When monoclinic Ba$_{4}$CuAu in P2$_{1}$/c is calculated with r²SCAN, the calculated bandgap is 0.00 eV.